## initially unpassivated aluminum (100) surface with fluorine adsorbed to an areal density of 3.1 atoms/nm², removal of one surface atom as AlF(g), 1.27 nm² surface cell
r²SCAN+rVV10 results
remark: not checked against measurements; a rebuilt layer, which a real surface needn't reach; an upper bound
E_removal (easiest site found, any ligands from the surface): 2.66 eV

## initially unpassivated copper (111) surface with iodine adsorbed to an areal density of 9.1 atoms/nm², removal of one surface atom as CuI2(g), 0.66 nm² surface cell
rev-vdW-DF2//r²SCAN+rVV10 results
remark: not checked against measurements; a rebuilt layer, which a real surface needn't reach; an upper bound
E_removal (easiest site found, any ligands from the surface): 0.92 eV

## H adsorbed on clean Si(111)-2×2 (adatom and rest-atom structure), 15.6 atoms/nm², removal of one surface atom as SiH4(g), 1.53 nm² surface cell
rev-vdW-DF2//r²SCAN+rVV10 results
remark: not checked against measurements; a rebuilt layer, which a real surface needn't reach; an upper bound
E_removal (easiest site found, any ligands from the surface): 0.77 eV

## Si₀.₅Ge₀.₅(100)-(2×1), with one H on each dimer atom, after replacing 1.6 H per nm² by F, removal of one surface atom as SiF(g), 1.23 nm² surface cell
rev-vdW-DF2//r²SCAN+rVV10 results
remark: not checked against measurements; an upper bound; one random arrangement of the alloy
E_removal (easiest site found, any ligands from the surface): 5.03 eV